Calculated properties

With DFT (LDA), we obtain for HgPbF6 in P4/mmm, tetragonal a cell volume per atom of 19.7 Å^3/atom.